Crystal & Space group & Case & Functional & Remark & Result & experiment \\
\hline
Zr6CN5 & C2/m, #12 & - & r²SCAN & - & theoretical band-gap energy 0.00 eV & - \\
Cr2UO6 & P-31m, #162 & - & r2SCAN+U & - & crystallographic density D_x 7.25 g/cc; formation energy with respect to competing phases -17 meV per atom & Cr2UO6 (phase not stated): density = 7.31 g/cm³ (calculated from X-ray cell, powder X-ray diffraction) \\
Tc2FeSn3 & Cmmm & (001) surface & RPBE & - & DFT (RPBE) adsorption energy for H* -0.71 eV; DFT (RPBE) adsorption energy for N* -0.81 eV; RPBE adsorption energy difference E_ads(H) − E_ads(N) 0.10 eV & - \\
CdAlSbS & R3m & - & HSE06 & - & theoretical direct band gap 1.04 eV; theoretical energy gap including spin-orbit interaction 0.83 eV & - \\
RhPd2 & I4/mmm, #139 & (103) facet & RPBE & - & surface energy per unit area 1.27 J/m² & - \\
Bi10Mo3O24 & C2, #5 & (31-2) facet & r²SCAN & - & surface energy per unit area 0.51 J/m² & - \\
Fe2Pd6Cu & Fmmm, #69 & - & r²SCAN & - & shear modulus of elasticity 56 GPa; elastic modulus 152 GPa & - \\
NdCo9Si2 & I41/amd, #141 & - & r²SCAN & 4f moments left out & largest local moment 1.60 μB; saturation magnetization 1.00 T; spin polarization ratio at the Fermi energy (absolute value) 27 %; energy gain of the FM state over the most stable alternative spin configuration 61 meV per magnetic atom & saturation moment per atom = 0.925 μB (BaCd11-derived tetragonal, 4.2 K) \\
indium(II) telluride (InTe) & P63/mmc, #194 & - & r2SCAN+rVV10 & - & magnetic moment 0.00 μ_B/atom & - \\
I-copper(I) tetrathiomolybdate & I-42m, #121 & scheme: MBD-FI, parts: layers & HSE06+TS (on r2SCAN+D4's structures) & - & HSE06+TS exfoliation energy 26.8 meV/Å^2 & - \\
Zr3O & R-3c & interstitial B & r²SCAN & - & binding energy of an extra boron atom to the host lattice 0.45 eV; V(host + one B atom) − V(host) 7.3 Å³; total magnetic moment of the cell with one extra B atom relative to the pristine cell 0.00 μB & - \\
Th2NiSi3 & Fmmm, #69 & - & r²SCAN & - & E_form -0.88 eV/atom & - \\
Zr2S3 & C2/m & - & r²SCAN & - & cell volume per atom 20.5 Å³/atom & - \\
FeNi31 & I4/mmm, #139 & - & r²SCAN & - & crystallographic density D_x 9.22 g/cc; formation energy with respect to competing phases 6 meV per atom; cohesive energy per atom 4.66 eV/atom; DOS at the Fermi level 1.15 per eV per atom & - \\
Ta2NbB2 & P4/mbm, #127 & - & r²SCAN & - & crystallographic density D_x 12.59 g/cc; formation energy with respect to competing phases 7 meV per atom; cohesive energy per atom 7.63 eV/atom; DOS at the Fermi level 0.24 per eV per atom & - \\
In7GaSe20 & Cm, #8 & - & r2SCAN+rVV10 & - & magnetic moment 0.00 μ_B/atom & - \\
CoTiAs2O6 & C2/c, #15 & (110) facet, on: cation & r2SCAN+U & - & CO adsorption energy at a metal or metalloid cation site -0.72 eV; H2O adsorption energy at a metal or metalloid cation site -1.14 eV; adsorption energy difference (CO minus H2O) at a metal or metalloid cation site 0.43 eV & - \\
dipotassium tritelluride (K2Te3) & Pnma, #62 & (310) facet & r2SCAN+rVV10 & - & surface energy per unit area 0.32 J/m² & - \\
PbTeSe3 & Pnma, #62 & - & r2SCAN+rVV10 & - & crystallographic density D_x 6.35 g/cc; formation energy with respect to competing phases 76 meV per atom; cohesive energy per atom 2.94 eV/atom & - \\
C15b YMgNi4 & - & - & r²SCAN & - & E_form -0.34 eV/atom & - \\
Zr4BN2 & P4122, #91 & - & r²SCAN & - & cell volume per atom 14.9 Å³/atom & - \\
MgIn8Ga16Al6TeO48 & C2, #5 & without spin polarization & r2SCANh & - & E_form -2.20 eV/atom & - \\
rhombohedral C60 polymer (C) & R-3m & Zn on C's site & r2SCAN+rVV10, against HSE06's band edges & - & position of the defect's donor level below E_CBM 1.16 eV; distance of the deepest charge transition level from the closer band edge 0.16 eV & - \\
EuZn5 & P6/mmm, #191 & (21-32) facet & r2SCAN+rVV10 & - & WF 3.68 eV & - \\